First-principles data

RbLi2Sc3O6 (space group R3m) by r²SCAN+rVV10 → bulk elastic modulus 116 GPa
AgPd14CsBS2 (space group P1, triclinic) by PBEsol → bulk elastic modulus 72 GPa